Computed values

compound	space group	case	method	remark	result
copper silicide Cu8Si	I4/mmm	(100) face, 15.0 Å film	HSE06	doubtful: it includes the strain energy of another functional's geometry	surface energy 1.46 J/m2
Sb2STe2	-	neutral S monovacancy (3-fold site) in a sheet, 40-atom cell	HISS+SOC	doubtful: the cells may differ in a second way, such as a distortion that only some of them made, so their differences needn't come from the stated change	electron affinity 4.30 eV
L10 FeNi	-	(110) face, 8.7 Å film	PBEsol	-	mean distance to the nearest neighbour 2.440 Å; distance between the film's outermost nuclei 6.960 Å; shortest distance between two atoms 2.423 Å
intermetallic PtNi5	P4/mmm	-	HSE06	-	density of states within about 0.2 eV of the Fermi level 0.401 states/eV per atom; spin polarisation near the Fermi level -47.38 %; largest spin moment on one atom 1.106 μB
Al8C3N4	R-3m	In dopant on an Al site (next to 1 N), 1 in 24	TM	doubtful: it includes the strain energy of another functional's geometry	substitution energy 2.68 eV
Sc5Sb4S	Immm	-	MACE-MPA-0 (machine-learned potential)	-	bulk modulus 66 GPa
intermetallic Au5Zn2Ga2	-	slab model of the (001) surface, about 10 Å thick (on the ordered crystal's own axes), with Ag for the outermost Au	LDA	-	work function 4.34 eV
vanadium ruthenium germanide VRu4Ge3	I4/mmm	neutral vanadium-on-Ru antisite defect, 32-atom cell	LDA	-	density of states within about 0.4 eV of the Fermi level 0.581 states/eV per atom; spin polarisation near the Fermi level 15.61 %; net spin moment of the cell 0.854 μB; largest spin moment on one atom 0.477 μB